DFT results

Crystal, Symmetry, System, Method, Remark, Result
melt-quenched amorphous InGaZnO4 (quench rate 270 K/ps), -, "O atom (bonded to 1 In and 2 Ga; 2.89 Å from the defect) at interstitial H (charge +1; as a hydroxyl; nearest metals Ga at 2.3 Å, Ga at 2.5 Å, In at 3.2 Å, Ga at 3.4 Å and In at 3.5 Å)", DFT (r2SCAN), such values missed their lab check; a learned potential made the glass; includes a lasting rearrangement of the glass, ¹⁷O quadrupole coupling constant (C_Q) 5.47 MHz; electric field gradient asymmetry parameter 0.64
amorphous In-Ga oxide (In:Ga = 3:1), -, "In atom (with a share of the trapped electrons; neighbours O at 2.13, 2.21, 2.27 and 2.27 Å; nearest metal In at 2.72 Å; 5.64 Å from the defect) at interstitial H (charge -1; as a hydroxyl; nearest metals In at 2.6 Å, In at 2.6 Å, In at 2.6 Å, In at 2.8 Å and In at 3.1 Å)", DFT (r2SCAN), "such values missed their lab check, which had only other elements; a learned potential made the glass; it may ionize in a larger cell; metals trap two of the electrons, and in HSE06 such forms are almost never as stable as charge +1; includes a lasting rearrangement of the glass", ¹¹⁵In C_Q -274 MHz; electric field gradient asymmetry parameter 0.25
the gas-phase oxidative addition Ir(acac)(CO)2 + SiH2Cl2 → IrH(SiHCl2)(acac)(CO)2, -, acac: acetylacetonate, PW6B95-D3(BJ)//ωB97X-D3(BJ), the same calculation in ωB97M-V missed its lab check on activation energies, ΔH‡(298 K) relative to separated reactants on the singlet surface 50.3 kJ/mol
product complex of the gas-phase reaction Ru(EtCp)(dmpd) + Si(NH2)4 → Ru(NHSi(NH2)3)(dmpd) + EtCpH, -, "singlet; second reactant: a molecular model of an amino group; surface modeled: silicon nitride; EtCpH: 1-ethylcyclopentadiene, dmpd: 2,4-dimethylpentadienyl", ωB97X-D3(BJ), -, ruthenium–carbon distance for the bond that the reaction cleaves 2.21 Å; Mayer bond order of the reaction's scissile Ru–C bond 1.21; hydrogen–nitrogen distance for the bond that the reaction cleaves 2.46 Å; Mayer bond order of the reaction's scissile H–N bond 0.00; r(Ru–N) for the bond made in the reaction 2.11 Å; Mayer bond order of the Ru–N bond formed in the reaction 0.55
3C-SiC, F-43m, "B dopant on a Si site, each chemical potential set to the energy per atom of the pure element", rev-vdW-DF2 with HSE06 band edges, not checked against measurements, "energy of defect formation with the Fermi level at the gap centre 1.99 eV; energetically most favorable charge state, Fermi level halfway between VBM and CBM -1 e"
CH3C(N)NCH(CH2)CH2(a) → CH3C(N)NCH(CH)CH2(a) + H(a) on CoAl(110)-Al/Co, -, -, harmonic transition-state theory on r²SCAN+rVV10//rev-vdW-DF2, the same calculation in rev-vdW-DF2 missed its lab check on barriers; the slab's lower magnetic state isn't used, "decadic logarithm of the forward rate coefficient in s⁻¹ at 200 °C 8.9; decadic logarithm of the forward rate coefficient in s⁻¹ at 300 °C 9.7; decadic logarithm of the forward rate coefficient in s⁻¹ at 400 °C 10.3; lg(k_rev/s⁻¹) at 300 °C, site-normalised, unit coverages 7.2"
gaseous GeH(OMe)2, -, name: hydridodimethoxogermanium, ωB97M-V without VV10//ωB97X-D3(BJ), -, permanent dipole moment 1.43 D
adsorbed layer of Br atoms on Si-terminated Mo3Si(110), -, in-plane cell area 1.35 nm², RPBE//rev-vdW-DF2, not checked against measurements; the surface itself rearranges; at best metastable in rev-vdW-DF2, "integral formation energy per adsorbate at 11.1 nm⁻², referred to gaseous Br2 -0.46 eV"
a-SiO2 with an OH site density of 4.1 sites/nm², -, "inhibitor layer of imidazole (bound by imidazole → imidazole*), 1.45 nm² surface unit cell, packing density 0.7 molecules/nm²", transition-state theory on r²SCAN+rVV10, this method missed its lab check on layers' densities and losses; one patch of a glass that a learned potential made; the slab has a lower form; this layer may not form, log10 of the molecular desorption rate constant in s⁻¹ at 150 °C 2.6; log10 of the molecular desorption rate constant in s⁻¹ at 250 °C 5.3; log10 of the molecular desorption rate constant in s⁻¹ at 350 °C 7.2; log10 of the molecular desorption rate constant in s⁻¹ at 450 °C 8.5
gaseous SiCl3(NH2)⁻, -, "doublet, anion of: aminotrichlorosilane", ωB97X-D3(BJ), -, largest Cl–Si–N bond angle 110 °
CHNH2(ads) → CHNH(ads) + H(ads) on hexagonal MoSi2(10-11) (Si termination), -, -, harmonic transition-state theory on r²SCAN+rVV10//rev-vdW-DF2, the same calculation in rev-vdW-DF2 missed its lab check on barriers, "decadic logarithm of the forward rate coefficient in s⁻¹ at 200 °C 4.4; decadic logarithm of the forward rate coefficient in s⁻¹ at 300 °C 5.9; decadic logarithm of the forward rate coefficient in s⁻¹ at 400 °C 7.0; lg(k_rev/s⁻¹) at 300 °C, site-normalised, unit coverages -0.9"
same-plane sulfur divacancy in freestanding single-layer GeS with the puckered structure, -, -, rev-vdW-DF2, the same atoms are lower as another defect; not checked against measurements, "q = 0 formation energy w.r.t. α-S 3.77 eV; ΔEf, neutral charge state, Ge-rich conditions 2.84 eV; ΔEf, neutral charge state, S-rich conditions 3.77 eV"
reaction IrF2* + H* → IrF* + HF* on Ir(211) precovered with 3.7 N per nm², -, in-plane cell area 1.09 nm², harmonic transition-state theory on RPBE//rev-vdW-DF2, an adsorbed state may be short-lived, "lg(kf/s⁻¹) at 200 °C, site-normalised, unit coverages 11.3; lg(kf/s⁻¹) at 300 °C, site-normalised, unit coverages 11.6; lg(kf/s⁻¹) at 400 °C, site-normalised, unit coverages 11.8"
zinc-blende BP, F-43m, "C on P's site, charge -1, no free-carrier scattering, 1e20 defects/cm³", r²SCAN + T-matrix and Boltzmann transport, this method missed its lab check on dopants that give free carriers, "avg. phonon-defect scattering rate (ΔM only, f = 1.5 THz) 0.013 ns⁻¹; avg. phonon-defect scattering rate (ΔM only, f = 2 THz) 0.040 ns⁻¹; avg. phonon-defect scattering rate (ΔM only, f = 3 THz) 0.20 ns⁻¹; avg. phonon-defect scattering rate (ΔM only, f = 4 THz) 0.64 ns⁻¹; avg. phonon-defect scattering rate (ΔM only, f = 6 THz) 3.6 ns⁻¹; avg. phonon-defect scattering rate (ΔM only, f = 8 THz) 16 ns⁻¹"
gaseous Co(CO)2, -, name: dicarbonylcobalt, B2GP-PLYP-D3(BJ)//ωB97X-D3(BJ), spin-contaminated, vertical ionization energy 7.90 eV
β-Si3N4, P63/m, "Pt interstitial, charge -1, spin 1/2, about C3h symmetry, nucleus: Si with 4 N at 1.72 to 1.74 Å, 3.97 Å from the atom with the most spin, mean of 6 alike", hybrid DFT (HSE06), this charge is never the stable one, Voronoi spin population of the atom 0.003 electrons; site-projected net spin of p character (PAW sphere) 0.001 electrons; d contribution to the site's PAW-sphere spin magnetisation 0.001 electrons